Simulation summary

Q: What does HISS give for a-HfO2/a-In2O3 interface with a nearby oxygen vacancy (a-HfO2 side, 5.4 Å from interface 1, site with 2 Hf nearest neighbors) (remark: one site in one model; shallow levels aren't counted; a nearby site is lower; a lower state of another sort isn't counted; a lower structure may be missing)?
A: The equilibrium charge state over the entire bandgap of amorphous In2O3 is 2 e.